{"compound": "bare Ru(0001) slab", "system": "tricarbonyl(trimethylenemethane)ruthenium adsorbed on a full inhibitor layer of ethanol (bound by EtOH → C2H5O* + ½ H2; 5.7 per nm²), less one molecule per cell,, surface cell area 1.57 nm²", "method": "r²SCAN+rVV10", "remark": "not checked against measurements; it binds more strongly between the inhibitors", "energy of molecular adsorption, with negative values meaning bound [eV]": -0.42}
{"compound": "freestanding anatase-phase (I41/amd) TiO2 nanosheet with (112) faces and 4 cation layers", "system": "clean surface", "method": "HSE06 on r²SCAN+rVV10 geometries", "remark": "not checked against measurements; these methods wrongly put other TiO2 phases below rutile", "total energy referenced to the bulk rutile structure (space group P42/mnm) [meV per cation]": 299.6, "energy of the parent bulk crystal relative to bulk rutile (P42/mnm) [meV per cation]": -91.7}